{"formula": "baddeleyite-type hafnium dioxide", "case": "N_{O}-C_{O}, charge +2, spin 1/2, on the O site with 3 Hf at a mean 2.08 Å and the O site with 3 Hf at a mean 2.08 Å, about C1 symmetry, nucleus: Hf with 6 O at 2.03 to 2.21 Å and 1 N at 2.37 Å, 3.5 Å from the atom with the most spin", "xc": "HSE06", "remark": "hardly checked against measurements for such a metal; the orbital term is left out, and may be large; the isotropic part lacks core polarization", "hafnium-177 hyperfine interaction tensor eigenvalue closest to zero [MHz]": 5.29, "principal component of A(¹⁷⁷Hf) with the second-largest magnitude [MHz]": 5.64, "¹⁷⁷Hf principal hyperfine coupling constant (largest in magnitude) [MHz]": 10.0}